wurtzite GaN in P63mc, Mn on Ga's site next to S on N's site, net spin 4 μB at charge +1 and 5 μB at charge 0, in a metastable form at charge +1 | HSE06 + one-dimensional multiphonon theory (remark: the carrier changes its orbital on the way; from an extrapolated curve; such values missed their lab check badly, and real capture can be far faster) | hole capture cross-section σ_p at 300 K via direct multiphonon emission, defect charge q = 0 before capture: 3.5e-15 cm² | hole capture cross-section σ_p at 150 K via direct multiphonon emission, defect charge q = 0 before capture: 3.3e-15 cm² | hole capture cross-section σ_p at 450 K via direct multiphonon emission, defect charge q = 0 before capture: 4.2e-15 cm² | direct multiphonon rate coefficient for hole capture at T = 300 K into the defect with initial charge q = 0: 3.5e-08 cm³/s | thermal activation energy of σ_p near 300 K, hole capture by the defect in charge state 0: 0.01 eV
4H-silicon carbide, pair made of a C antisite on the Si site and the F interstitial (C_Si–F_i), on the hexagonal site of Si, net spin 1 μB at charge 0 and 0 μB at charge -1, in a metastable form at charge -1 | r²SCAN + one-dimensional multiphonon theory with HSE06 coupling (remark: one charge is never the lowest (negative U); the pair isn't bound at some charges; such values missed their lab check badly, and real capture can be far faster) | direct multiphonon-emission cross section for conduction-band electron capture at 300 K, q = 0: 1.4e-16 cm²
aluminum nitride, K at the Al position (K_Al), net spin 0 μB at charge 0 and 1 μB at charge -1 | r²SCAN + one-dimensional multiphonon theory with HSE06 coupling (remark: the spin is unsure; may be a broken-symmetry spin state; the carrier changes its orbital on the way; from an extrapolated curve; other routes probably dominate; depends on where the coupling is taken; such values missed their lab check badly, and real capture can be far faster) | hole capture cross-section σ_p at 300 K via direct multiphonon emission, defect charge q = -1 before capture: 8.6e-16 cm²
HfZrO4 in Pc, N on O's site, on the O site with 1 Hf + 2 Zr neighbours at a mean 2.11 Å, net spin 0 μB at charge +3 and 1 μB at charge +2, in a metastable form at charge +2 | HISS + one-dimensional multiphonon theory with HSE06 coupling (remark: it has rearranged away from the named sites; a lower electronic state was found; the carrier changes its orbital on the way; one vibration describes it poorly; from an extrapolated curve; near or past the s-wave limit, so it only shows fast capture; such values missed their lab check badly, and real capture can be far faster) | direct multiphonon-emission cross section for conduction-band electron capture at 300 K, q = +3: 1.3e-12 cm²
tetragonal SrTiO3 in I4/mcm, Hg on Ti's site, net spin 0 μB at charge 0 and 1 μB at charge -1, in a metastable form at charge 0 | HSE06 + one-dimensional multiphonon theory (remark: one charge is never the lowest (negative U); depends on the cell's size; may include a distortion of the host itself; other routes probably dominate; such values missed their lab check badly, and real capture can be far faster) | hole capture cross-section σ_p at 300 K via direct multiphonon emission, defect charge q = -1 before capture: 6.9e-15 cm² | hole capture cross-section σ_p at 150 K via direct multiphonon emission, defect charge q = -1 before capture: 1.2e-14 cm² | hole capture cross-section σ_p at 450 K via direct multiphonon emission, defect charge q = -1 before capture: 4.8e-15 cm² | direct multiphonon rate coefficient for hole capture at T = 300 K into the defect with initial charge q = -1: 4.5e-08 cm³/s | thermal activation energy of σ_p near 300 K, hole capture by the defect in charge state -1: -0.02 eV
gallium(III) phosphide, As at the Ga position (As_Ga), net spin 0 μB at charge 0 and 1 μB at charge -1 | DD-r²SCAN + one-dimensional multiphonon theory with HSE06 coupling (remark: the carrier changes its orbital on the way; such values missed their lab check badly, and real capture can be far faster) | direct multiphonon-emission cross section for conduction-band electron capture at 300 K, q = 0: 5.9e-15 cm²
β-gallia, Au at the Ga position (Au_Ga), on the Ga site with 6 O neighbours at a mean 2.00 Å, net spin 0 μB at charge 0 and 1 μB at charge -1 | HISS + one-dimensional multiphonon theory with HSE06 coupling (remark: such values missed their lab check badly, and real capture can be far faster) | direct multiphonon-emission cross section for conduction-band electron capture at 300 K, q = 0: 1.2e-15 cm²
orthorhombic hafnium dioxide in Pca21, No. 29, N at the O position (N_O), on the O site with 4 Hf neighbours at a mean 2.18 Å, net spin 0 μB at charge +5 and 1 μB at charge +4, in a metastable form at charge +5 | HISS + one-dimensional multiphonon theory with HSE06 coupling (remark: it has rearranged away from the named sites; one charge is never the lowest (negative U); an unsure charge correction; a lower structure may be missing; the repulsion is overstated; such values missed their lab check badly, and real capture can be far faster) | hole capture cross-section σ_p at 300 K via direct multiphonon emission, defect charge q = +4 before capture: 2.2e-23 cm²
C in Fd-3m, W on C's site, net spin 2 μB at charge 0 and 1 μB at charge -1 | r²SCAN + one-dimensional multiphonon theory with HSE06 coupling (remark: from an extrapolated curve; other routes probably dominate; such values missed their lab check badly, and real capture can be far faster) | direct multiphonon-emission cross section for conduction-band electron capture at 300 K, q = 0: 1.4e-22 cm²
silicon, substitutional Tc impurity (Tc_Si), net spin 1 μB at charge 0 and 0 μB at charge -1 | HISS + one-dimensional multiphonon theory with HSE06 coupling (remark: other routes probably dominate; depends on where the coupling is taken; such values missed their lab check badly, and real capture can be far faster) | direct multiphonon-emission cross section for conduction-band electron capture at 300 K, q = 0: 4.7e-23 cm²
wurtzite beryllia, Be-site vacancy (V_Be), net spin 1 μB at charge -1 and 0 μB at charge -2 | HISS + one-dimensional multiphonon theory with HSE06 coupling (remark: from an extrapolated curve; other routes probably dominate; such values missed their lab check badly, and real capture can be far faster) | hole capture cross-section σ_p at 300 K via direct multiphonon emission, defect charge q = -2 before capture: 2.7e-17 cm²
monoclinic zirconium oxide in P21/c, No. 14, Bi at the Zr position (Bi_Zr), net spin 1 μB at charge 0 and 0 μB at charge -1 | r²SCAN + one-dimensional multiphonon theory with HSE06 coupling (remark: one charge is never the lowest (negative U); other routes probably dominate; such values missed their lab check badly, and real capture can be far faster) | direct multiphonon-emission cross section for conduction-band electron capture at 300 K, q = 0: 5.6e-24 cm²
gallium(III) arsenide, Ag at the Ga position (Ag_Ga), net spin 1 μB at charge -1 and 0 μB at charge -2 | r²SCAN + one-dimensional multiphonon theory with HSE06 coupling (remark: other routes probably dominate; such values missed their lab check badly, and real capture can be far faster) | direct multiphonon-emission cross section for conduction-band electron capture at 300 K, q = -1: 2.3e-22 cm²
monoclinic IGZO in P2/m, No. 10, pair made of Al at the Zn position and an In-site vacancy (Al_Zn–V_In), with its cations ordered, on the In site with 6 O neighbours at a mean 2.19 Å, net spin 1 μB at charge -1 and 0 μB at charge -2 | HSE06 + one-dimensional multiphonon theory (remark: such values missed their lab check badly, and real capture can be far faster) | direct multiphonon-emission cross section for conduction-band electron capture at 300 K, q = -1: 4e-18 cm² | direct multiphonon-emission cross section for conduction-band electron capture at 150 K, q = -1: 8.1e-19 cm² | direct multiphonon-emission cross section for conduction-band electron capture at 450 K, q = -1: 8.5e-18 cm² | direct multiphonon electron capture coefficient at 300 K for the defect in charge state -1: 9.4e-11 cm³/s | apparent activation energy for thermally activated electron capture, from σ_n(T) near 300 K, capture at charge -1: 0.05 eV